Computed values

Formula; Symmetry; Case; Functional; Remark; Heat of formation [eV atom⁻¹]
phosphorus(III) oxide; -; nanosheet; DFT (r2SCAN); doubtful: it includes the strain energy of another functional's geometry; -1.67
InHF2; P4/mmm, #123; -; DFT-PBEsol; -; -1.57
LiNbO3-type ZnGeO3; R3c; -; DFT (r2SCAN); -; -1.73
Ga2InAlP4; P3m1; -; MS2; doubtful: it includes the strain energy of another functional's geometry; -0.42
In8SeSTe6; Cmm2, #35; -; DFT (LDA); doubtful: it includes the strain energy of another functional's geometry; -0.28
Tl2Na3Ag3Se4 (thallium sodium silver selenide); Cm, #8; -; MACE-MPA-0 (machine-learned potential); -; -0.53
In3PAsBi; Pm, #6; -; PW91; -; -0.10
CoPtO2 delafossite; -; -; rSCAN; doubtful: it includes the strain energy of another functional's geometry; -1.09
intermetallic Ag3Zn2; R-3m, #166; -; DFT-PBEsol; doubtful: it includes the strain energy of another functional's geometry; 0.01
Rh3Cu3Al2; R-3m; -; DFT-PBEsol; doubtful: it includes the strain energy of another functional's geometry; -0.25
InCuO (indium copper oxide); C2/m, #12; -; DFT-PBEsol; -; -0.44
CaTi2S4 (calcium titanium sulfide); Imma, #74; -; PET-OMat-S (machine-learned potential); -; -1.40
InAlN2 (indium aluminum nitride); R3m, #160; -; DFT-PBEsol; doubtful: it includes the strain energy of another functional's geometry; -0.65
Ag3Bi2SbSe6; P-3m1; -; DFT (r2SCAN); -; -0.28
Mo4Se3Te5; Pm, #6; -; PBE+D2; doubtful: it includes the strain energy of another functional's geometry; -0.37
BaTi2HfO6 (barium titanium hafnium oxide); R32, #155; -; PW91; doubtful: it includes the strain energy of another functional's geometry; -3.10
Pb2GeSi5; Cmm2, #35; -; DFT-PBE; -; 0.29
intermetallic PtCu4Al2; R3m, #160; -; DFT-PBEsol; -; -0.06
Pb2HfZrO6 (lead hafnium zirconium oxide); Fm-3m, #225; -; DFT-PBE; -; -2.45
Ti2SSe2Te; Cm, #8; -; PBE+D3(BJ); -; -1.09
BiTaC2 (bismuth tantalum carbide); P3m1, #156; -; DFT-PBE; -; 0.69
CaNa2H2Cl2; P4/mmm, #123; -; PBE+D3(BJ); -; -1.18
SrAl2ZrO6 (strontium aluminum zirconium oxide); P4/mmm, #123; -; DFT-PBEsol; -; -3.04
NiZnInSb; P3m1; -; DFT-PBE; -; -0.13
Hf2ZrTiSi4 (hafnium zirconium titanium silicide); Pm, #6; -; SCAN; doubtful: it includes the strain energy of another functional's geometry; -0.82
MoNiSi (molybdenum nickel silicide); F-43m, #216; -; DFT-PBEsol; -; -0.01
carbon diselenide; Ima2, #46; -; DFT-PBE; doubtful: it includes the strain energy of another functional's geometry; 0.76
Li2MnO2; P-3m1; -; revTPSS; doubtful: it includes the strain energy of another functional's geometry; -1.64
Cr3TaNb2C6 (chromium tantalum niobium carbide); P-6, #174; -; DFT-PBEsol; -; 0.10
Al4ISe2S; Cm, #8; -; PET-MAD-S 1.6 (machine-learned potential); -; -0.39
Sn2Pb7Si (tin lead silicide); R3m, #160; -; DFT-PBEsol; doubtful: it includes the strain energy of another functional's geometry; 0.33
MoWS2Se2; P3m1, #156; -; PBE+D3(BJ); -; -0.80